First-principles data

Task: estimate the optB86b-vdW result for ordered BeSiP1.5As0.5 in Fmm2 (P1 site ordering, fraction of unlike pairs = 67%) (remark: doubtful: it includes the strain energy of another functional's geometry).
Answer: total energy with respect to the C2-ordered phase 6.782 meV/atom